DFT results

* ScMn2Si2 (space group I4/mmm): DFT-HSE06 (remark: doubtful; without LO-TO splitting) highest phonon wavenumber at q = 0 (without LO–TO splitting) 497 cm⁻¹
* K3VO4 (space group I-42m, #121), (001) biaxial strain, ε_∥ = +2%, ε_⊥ = 0: DFT-PBEsol (remark: without LO-TO splitting) highest phonon wavenumber at q = 0 (without LO–TO splitting) 804 cm⁻¹
* MoCuAl (space group Imma, #74): EAM (force field) (remark: without LO-TO splitting) highest phonon wavenumber at q = 0 (without LO–TO splitting) 444 cm⁻¹
* CuInGeS4 (space group I-4, #82): DFT-r2SCAN (remark: without LO-TO splitting) highest phonon wavenumber at q = 0 (without LO–TO splitting) 382 cm⁻¹
* Mg2Cd2BeSe5 (space group Imm2, #44): DFT-r2SCAN (remark: without LO-TO splitting) highest phonon wavenumber at q = 0 (without LO–TO splitting) 470 cm⁻¹
* NbAgCo3Ni (space group R3m, #160), (0001)-plane biaxial strain: -0.75%: DFT-PBEsol (remark: without LO-TO splitting) highest phonon wavenumber at q = 0 (without LO–TO splitting) 403 cm⁻¹
* Ba3Bi2 (space group P-3m1, #164): DFT-PBEsol (remark: without LO-TO splitting) highest phonon wavenumber at q = 0 (without LO–TO splitting) 96 cm⁻¹
* Mg3HgS4 (space group P-43m, #215), P = 2 GPa: DFT-PBEsol (remark: without LO-TO splitting) highest phonon wavenumber at q = 0 (without LO–TO splitting) 365 cm⁻¹
* CsKIn2O2 (space group Cm, #8): DFT-r2SCAN (remark: without LO-TO splitting) highest phonon wavenumber at q = 0 (without LO–TO splitting) 399 cm⁻¹
* Co5Ir (space group C2/m): DFT-PBEsol (remark: without LO-TO splitting) highest phonon wavenumber at q = 0 (without LO–TO splitting) 292 cm⁻¹
* Mg2STe (space group P3m1, #156), (0001) biaxial strain, ε_∥ = +2.25%, ε_⊥ = 0: DFT-HSE06 (remark: without LO-TO splitting) highest phonon wavenumber at q = 0 (without LO–TO splitting) 331 cm⁻¹
* BaSrLaRuO6 (space group R3, #146), +3% [11-20] uniaxial strain, lateral dimensions fixed: MACE-MPA-0 (machine-learned potential) (remark: not the ground state; without LO-TO splitting) highest phonon wavenumber at q = 0 (without LO–TO splitting) 671 cm⁻¹
* TaWS2Se2 (space group P3m1), +2% biaxial strain in the (0001) plane: rVV10 (remark: without LO-TO splitting) highest phonon wavenumber at q = 0 (without LO–TO splitting) 374 cm⁻¹
* hcp Au (space group P63/mmc, #194), +1% [11-20] uniaxial strain, lateral dimensions fixed: DFT-PBEsol (remark: without LO-TO splitting) highest phonon wavenumber at q = 0 (without LO–TO splitting) 142 cm⁻¹
* BaCd2PtSi (space group I4mm, #107): PET-OMAD-S (machine-learned potential) (remark: without LO-TO splitting) highest phonon wavenumber at q = 0 (without LO–TO splitting) 328 cm⁻¹
* CsSiS3 (space group P-1, #2), using the CsSiSe3 cell parameters: DFT-HSE06 (remark: without LO-TO splitting) highest phonon wavenumber at q = 0 (without LO–TO splitting) 661 cm⁻¹